DFT results

When CdCu₂SiSe₄ [Pmn2₁] is calculated with r2SCAN (remark: signs depend on the cell's orientation), the r33 Pockels coefficient is 2.33 pm/V, the r23 Pockels coefficient is -1.37 pm/V, the r42 Pockels coefficient is -1.08 pm/V, the r13 Pockels coefficient is -1.05 pm/V and the r51 Pockels coefficient is -1.02 pm/V. When GeTe₂ [I-42d] is calculated with r2SCAN and r2SCAN+rVV10 (remark: signs depend on the cell's orientation), the r41 Pockels coefficient is -15.4 pm/V and the r63 Pockels coefficient is -10.2 pm/V. When Cd₂Ge₂AsP₃ [C2] is calculated with r2SCAN (remark: signs depend on the cell's orientation), the r63 Pockels coefficient is -2.58 pm/V and the r22 Pockels coefficient is -0.17 pm/V. When MoWO₆ [Amm2] is calculated with r2SCAN (remark: signs depend on the cell's orientation), the r33 Pockels coefficient is -1.80 pm/V, the r51 Pockels coefficient is 1.32 pm/V, the r23 Pockels coefficient is -1.04 pm/V, the r42 Pockels coefficient is -1.01 pm/V and the r13 Pockels coefficient is -0.24 pm/V. We ran r2SCAN and r2SCAN+rVV10 on AlZn₂AgTe₄ [I-42m] (remark: signs depend on the cell's orientation) and found that its r41 Pockels coefficient is 3.91 pm/V and its r63 Pockels coefficient is 3.71 pm/V. We ran r2SCAN and r2SCAN+rVV10 on Ga₂ZnTe₂S₂ [P1] (remark: signs depend on the cell's orientation) and found that its r52 Pockels coefficient is 3.93 pm/V, its r63 Pockels coefficient is 3.92 pm/V, its r41 Pockels coefficient is 3.86 pm/V, its r43 Pockels coefficient is 1.91 pm/V, its r32 Pockels coefficient is 1.51 pm/V and its r22 Pockels coefficient is 1.35 pm/V. We ran r2SCAN and r2SCAN+rVV10 on Zn₂CdMgTe₄ [I-42m] (remark: signs depend on the cell's orientation) and found that its r63 Pockels coefficient is -3.71 pm/V and its r41 Pockels coefficient is -3.53 pm/V. When K2PbP4O12 [I-4] is calculated with r2SCAN (remark: signs depend on the cell's orientation), the r13 Pockels coefficient is 3.34 pm/V, the r63 Pockels coefficient is 2.81 pm/V, the r41 Pockels coefficient is 1.58 pm/V and the r51 Pockels coefficient is 1.35 pm/V. When Ca₄DyO₁₀B₃ [Cm] is calculated with r2SCAN (remark: signs depend on the cell's orientation), the r53 Pockels coefficient is 0.77 pm/V, the r13 Pockels coefficient is 0.73 pm/V, the r23 Pockels coefficient is -0.66 pm/V and the r51 Pockels coefficient is 0.43 pm/V. We ran r2SCAN on Ba₂Te₂O₅ [Pm] (remark: signs depend on the cell's orientation) and found that its r31 Pockels coefficient is 0.40 pm/V, its r11 Pockels coefficient is -0.28 pm/V, its r51 Pockels coefficient is 0.17 pm/V and its r21 Pockels coefficient is -0.13 pm/V. We ran r2SCAN and r2SCAN+rVV10 on BiSr₄SbO [I4mm] (remark: signs depend on the cell's orientation) and found that its r13 Pockels coefficient is 2.03 pm/V, its r51 Pockels coefficient is 1.41 pm/V and its r33 Pockels coefficient is -1.08 pm/V. When GaAsO₃ [Cm] is calculated with r2SCAN (remark: signs depend on the cell's orientation), the r33 Pockels coefficient is 3.32 pm/V, the r11 Pockels coefficient is -3.21 pm/V, the r21 Pockels coefficient is -1.78 pm/V, the r62 Pockels coefficient is -1.75 pm/V, the r53 Pockels coefficient is -0.73 pm/V and the r23 Pockels coefficient is 0.69 pm/V. When ZnInAlTe3Se [P1] is calculated with r2SCAN and r2SCAN+rVV10 (remark: signs depend on the cell's orientation), the r32 Pockels coefficient is -0.57 pm/V, the r51 Pockels coefficient is 0.53 pm/V, the r22 Pockels coefficient is -0.49 pm/V, the r12 Pockels coefficient is -0.23 pm/V, the r11 Pockels coefficient is 0.13 pm/V and the r53 Pockels coefficient is -0.12 pm/V. We ran r2SCAN on TaScO₄ [Pnc2] (remark: signs depend on the cell's orientation) and found that its r33 Pockels coefficient is 6.40 pm/V, its r42 Pockels coefficient is 4.74 pm/V, its r23 Pockels coefficient is 4.12 pm/V, its r13 Pockels coefficient is 2.28 pm/V and its r51 Pockels coefficient is 2.09 pm/V. When BiSiF₇ [P2₁] is calculated with r2SCAN (remark: signs depend on the cell's orientation), the r22 Pockels coefficient is -1.93 pm/V, the r12 Pockels coefficient is -1.61 pm/V, the r61 Pockels coefficient is -1.02 pm/V, the r43 Pockels coefficient is -1.01 pm/V, the r32 Pockels coefficient is -0.52 pm/V and the r63 Pockels coefficient is -0.31 pm/V. We ran r2SCAN and r2SCAN+rVV10 on AgMg2AlSe4 [I-42m] (remark: signs depend on the cell's orientation) and found that its r63 Pockels coefficient is 0.97 pm/V and its r41 Pockels coefficient is 0.89 pm/V. When CaZrS₃O₁₂ [R3c] is calculated with r2SCAN (remark: signs depend on the cell's orientation), the r13 Pockels coefficient is -1.80 pm/V, the r22 Pockels coefficient is -1.30 pm/V, the r33 Pockels coefficient is 1.10 pm/V and the r51 Pockels coefficient is -0.63 pm/V. We ran r2SCAN on TiGeO₄ [I-4m2] (remark: signs depend on the cell's orientation) and found that its r51 Pockels coefficient is 7.63 pm/V and its r13 Pockels coefficient is 4.30 pm/V. When CH₃NH₃AsO₂·H₂O [P2₁] is calculated with r2SCAN and r2SCAN+rVV10 (remark: signs depend on the cell's orientation), the r61 Pockels coefficient is -0.12 pm/V and the r41 Pockels coefficient is -0.09 pm/V. When Se [C2221] is calculated with r2SCAN and r2SCAN+rVV10 (remark: signs depend on the cell's orientation), the r63 Pockels coefficient is -3.87 pm/V, the r41 Pockels coefficient is -3.07 pm/V and the r52 Pockels coefficient is -2.84 pm/V. We ran r2SCAN on Ga₂SbP [I-42d] (remark: signs depend on the cell's orientation) and found that its r41 Pockels coefficient is 2.21 pm/V and its r63 Pockels coefficient is 2.13 pm/V. We ran r2SCAN and r2SCAN+rVV10 on CdMgTe₂ [Cm] (remark: signs depend on the cell's orientation) and found that its r62 Pockels coefficient is -1.62 pm/V, its r33 Pockels coefficient is 1.50 pm/V, its r51 Pockels coefficient is 1.47 pm/V and its r13 Pockels coefficient is 1.36 pm/V. When RhSF [P3m1] is calculated with r2SCAN and r2SCAN+rVV10 (remark: signs depend on the cell's orientation), the r22 Pockels coefficient is -3.48 pm/V, the r51 Pockels coefficient is -3.39 pm/V, the r13 Pockels coefficient is -2.04 pm/V and the r33 Pockels coefficient is 1.78 pm/V. When Lu3Y13O24 [C2] is calculated with r2SCAN (remark: signs depend on the cell's orientation), the r12 Pockels coefficient is 0.22 pm/V, the r32 Pockels coefficient is -0.15 pm/V, the r61 Pockels coefficient is 0.14 pm/V, the r43 Pockels coefficient is -0.12 pm/V, the r22 Pockels coefficient is 0.06 pm/V and the r41 Pockels coefficient is -0.03 pm/V.